compound & space group & system & theory & remark & result \\
\hline
Zn$_{2}$Ga$_{2}$Al$_{3}$ & #12 & - & LDA & - & computed band gap 0.00 eV \\
Mg$_{2}$FeCu$_{7}$In$_{2}$ & #6 & far configuration & r²SCAN & - & shortest Fe–Fe distance 4.951 angstrom \\
Mg$_{5}$S$_{4}$Se & #139 & - & PET-OMat-S (machine-learned potential) & - & minimum optical phonon frequency ω$_{min}$ at the Γ point (imaginary modes negative) 78.16 cm-1 \\
Mg$_{14}$MnGa & #187 & neutral Mg monovacancy (next to 10 Mg and 2 Mn), supercell size: 48 atoms & PBEsol & - & DOS within ~0.4 eV of E$_{F}$ 0.462 states/eV per atom; spin polarisation in the vicinity of the Fermi level -22.94 %; largest on-site spin moment 3.861 Bohr magnetons \\
NpCu$_{2}$Ge$_{2}$ & #139 & (100) slab, 8.0 Å thick layer & r²SCAN & - & total magnetic moment per atom 0.88 μB/atom \\
ZrTiSn & P4/nmm & (100) surface, 9.9 Å film & HSE06 & doubtful: it includes the strain energy of another functional's geometry & surface energy per unit area 1.99 J m-2 \\
Ti$_{3}$In & #225 & neutral In monovacancy, supercell size: 32 atoms & r2SCAN+D3(BJ) & doubtful: the run may have ended in a false, metastable or unconverged electronic or spin state & DOS within ~0.4 eV of E$_{F}$ 0.847 states/eV per atom; spin polarisation in the vicinity of the Fermi level -7.73 %; net spin magnetization integrated over the cell 31.21 Bohr magnetons; largest on-site spin moment 1.659 Bohr magnetons \\
HRhS$_{2}$ & #31 & - & evGW0@r2SCAN & - & computed band gap 1.34 eV \\
Pd$_{4}$Te & #114 & - & TM & - & formation energy -0.21 eV/atom \\
Sc$_{8}$C$_{3}$NS$_{3}$ & #166 & neutral S self-interstitial, supercell size: 30 atoms & r2SCAN+D3(BJ) & - & DOS within ~0.4 eV of E$_{F}$ 0.216 states/eV per atom \\
Ti3CrRu4 & P4/mmm & (110) surface, 10.7 Å film & PBEsol & doubtful & DOS within ~0.2 eV of E$_{F}$ 0.901 states/eV per atom; spin polarisation in the vicinity of the Fermi level 5.63 %; largest on-site spin moment 2.212 Bohr magnetons \\
Cu$_{2}$ZnAlSe$_{4}$ & #121 & substitutional Sn on the Al site, substituted fraction x = 1/4 & PET-OMat-S (machine-learned potential) & - & substitution energy 0.99 eV \\
MoCrMnAl & #216 & - & mBEEF & doubtful & DOS within ~0.4 eV of E$_{F}$ 0.567 states/eV per atom; spin polarisation in the vicinity of the Fermi level -90.12 %; largest on-site spin moment 1.933 Bohr magnetons \\
CdHg$_{2}$Zn$_{2}$Se$_{5}$ & #44 & (100) slab, 6.2 Å thick layer & SG4 & - & conduction band minimum below the vacuum level 4.19 eV \\
KNaZn$_{3}$O$_{4}$ & #8 & neutral O monovacancy (next to 1 Na and 3 Zn), 27-atom supercell, referenced to the pure elements & r2SCAN+D4 & - & defect formation enthalpy ΔH$_{f}$ 4.19 eV \\
Ti2Au2Al3Ga & Fmmm & - & r²SCAN & - & average distance from Ga to its 12 nearest neighbors 2.814 angstrom \\
MgCd3Hf4Pt6 & Pm & - & PBEsol & doubtful: it relaxed to a cell whose proportions differ from the given one's by over 8% & volume per atom 18.6 Å3/atom \\
Zr$_{6}$IrCu$_{5}$ & #65 & (010) slab, 6.8 Å thick layer & HSE06 & - & DOS within ~0.2 eV of E$_{F}$ 0.982 states/eV per atom \\
La$_{10}$Ge$_{3}$As$_{3}$ & #189 & substitutional Ga on the Ge site, substituted fraction x = 1/6 & MACE-MPA-0 (machine-learned potential) & - & substitution energy 0.74 eV \\
MgCu$_{5}$ & #216 & - & LDA & - & DOS within ~0.4 eV of E$_{F}$ 0.348 states/eV per atom \\
ScRu$_{2}$RhGa$_{4}$ & #166 & substitutional Al on the Ga site (next to 6 Ga, 3 Rh, 4 Ru and 1 Sc), substituted fraction x = 1/16 & PBEsol & - & DOS within ~0.4 eV of E$_{F}$ 0.346 states/eV per atom \\
FeB-type hafnium monosilicide & - & (001) slab, 7.8 Å thick layer & SevenNet-l3i5 (machine-learned potential) & - & surface energy per unit area 2.12 J m-2 \\
Ga$_{2}$AlAs$_{3}$ & #22 & - & SevenNet-0 (machine-learned potential) & - & formation energy -0.03 eV/atom \\
NaRhSe2 & R-3m & neutral Se-on-Rh antisite, 28-atom cell, from the pure elements & vdW-DF2 & doubtful: it includes the strain energy of another functional's geometry & defect formation enthalpy ΔH$_{f}$ 2.59 eV \\